First-principles data

At the PBEsol level, rocksalt-structured GaN with substitutional Yb at a cation fraction of 4.17% (stress-free, one quasi-random Ga46Yb2N48 cell) (remark: the same calculation in r2SCAN+rVV10 missed its lab check) shows an energy relative to the wurtzite-type (B4) structure of 784.8 meV per formula unit.